We ran DFT (r2SCAN) on Ti$_{2}$PtAs$_{2}$ in P6$_{3}$/mmc and found that its n(Ti 3d) per atom summed over filled states is 2.9, its normalized first moment of the occupied Ti 3d projected density of states about E$_{F}$ is -2.16 eV, its n(Pt 5d) per atom summed over filled states is 8.8, its normalized first moment of the occupied Pt 5d projected density of states about E$_{F}$ is -4.76 eV, its n(As 4s) per atom summed over filled states is 1.6 and its normalized first moment of the occupied As 4s projected density of states about E$_{F}$ is -12.48 eV.